DFT results

The point defect Al_i in WO3 (tungsten oxide) (P2_1/c, #14) was studied in the study of a defect in HSE06 (with r2SCAN's lattice and size correction), where its ionisation energy of the defect's deepest level with respect to the nearer band edge (HSE06) equals 0.48 eV.

The point defect V_N^{0} in Zr3N2 (zirconium nitride) (R-3c, #167) (N-rich growth conditions) was studied in r2SCAN, where its energy of formation equals 3.89 eV.

ScHf4N6 (Cmcm) was studied in r2SCAN, where its compression modulus equals 230 GPa.

ordered Cd0.8Zn0.2Se (R3m, #160) was studied in r2SCAN, where its volume equals 27.6 Å3/atom.

Cu2Mn(AsO4)2 (011) (P-1, #2) was studied in r2SCAN+U, where its specific surface energy equals 0.42 J m⁻².

tetradymite-type Sb2Te2Se (R-3m) was studied in r2SCAN, where its high-frequency dielectric constant ε∞ (r2SCAN) equals 28.36.

The (021) surface plane of VCr2C (vanadium chromium carbide) (Cmcm, #63) (non-spin-polarized) was studied in r2SCAN, where its work function Φ equals 4.64 eV.

La2RhSi (Amm2) was studied in r2SCAN+rVV10, where its E_form equals -0.79 eV per atom.

Mn3Ge5 (manganese germanide) (P-4n2, #118) was studied in r2SCAN, where its maximum magnetic moment on an individual atom equals 2.94 Bohr magnetons, its saturation magnetic polarisation Js equals 0.00 T, its abs(P(EF)) equals 3 % and its energy by which FM order is favored over the best competing order equals -123 meV per magnetic atom.

Within r2SCAN, interstitial S in Y2HfN3 (Immm) is found to have a S-induced change in net cell magnetic moment (one atom added) of 0.00 Bohr magnetons.

Within r2SCAN, Fe5Pt4 (I4/mmm) is found to have a compression modulus of 208 GPa.

Within r2SCAN, intermetallic LiAu5Zn2 (Pbam, #55) is found to have a compression modulus of 118 GPa.